First-principles data

| compound | space group | method | bulk modulus B [GPa] |
|---|---|---|---|
| ScHfC2 | P63/mmc | DFT-PBEsol | 198 |
| triclinic Na2InSbI3Br3 | P1 | DFT-PBEsol | 14 |
| rhombohedral Tb2B | R-3m | DFT-PBEsol | 33 |
| tetragonal CdZr3N4 | I4/mmm | MACE-MPA-0 (machine-learned potential) | 214 |
| TaZr2Ge6 | C222 | DFT-PBEsol | 138 |
| cubic CsRbHfCl6 | F-43m | DFT-PBEsol | 12 |
| rhombohedral CdSbSe3 | R-3 | MACE-MPA-0+D3(BJ) (machine-learned potential) | 29 |
| orthorhombic Cu2ZnSnSe2Te2 | Fmm2 | PET-OMAD-S (machine-learned potential) | 56 |
| trigonal LiTlHfF6 | P312 | PET-OMat-S (machine-learned potential) | 25 |
| Ba2CaAl2As4 | C2/m | DFT-PBEsol | 45 |
| hexagonal ZrPdSn | P6_3mc | MACE-MPA-0 (machine-learned potential) | 101 |
| tetragonal TaZnGaAl | I-4m2 | HISS | 141 |
| AuCd | R-3m | DFT-PBEsol | 119 |
| trigonal LaPtBiO6 | P312 | DFT-PBEsol | 132 |
| NbPt4 | I4/m | DFT-PBEsol | 280 |
| TiSn3SSe7 | P3m1 | rVV10 | 35 |
| tetragonal Hf3Se2 | I4/mmm | HSE06+D3(BJ) | 101 |
| tetragonal NiAu2 | I4/mmm | PET-OMat-S (machine-learned potential) | 150 |
| monoclinic GaSc2BP4 | Pm | PET-OMat-S (machine-learned potential) | 74 |
| tetragonal LiCuSc2S4 | I-42m | HSE12 | 53 |
| orthorhombic ordered Ba0.5Ca0.5NiRuGe2 | C222 | DFT-PBEsol | 86 |
| cubic Mg3PCl3 | Pm-3m | PET-OMAD-S (machine-learned potential) | 52 |
| AgCuHgSiTe4 | I-4 | PET-OMat-S (machine-learned potential) | 42 |
| orthorhombic Pt2B | Pnnm | PET-OMat-S (machine-learned potential) | 226 |